Simulation summary

Q: What does r2SCAN meta-GGA give for interstitial O at the metastable form of the Σ5 (310)[001] symmetric tilt grain boundary in θ-CuAl2 (ground-state solute position, one solute per 0.91 nm² of boundary) (remark: a lower structure may exist)?
A: The minimum O-Al distance from the solute is 1.91 angstrom, the Bader charge of the O solute is -1.90 e and the Voronoi volume of the O solute is 11.9 Å^3.